First-principles data

* Ca3BiP (No. 59): r²SCAN+rVV10 shifted to the HSE06 gap long-wavelength refractive index 3.01, electronic dielectric constant 9.09, index of refraction at 589 nm 3.95, long-wavelength birefringence 0.156, optical anisotropy Δn (589 nm) 0.661, photon energy at which the direct absorption coefficient reaches 1 μm⁻¹ 1.50 eV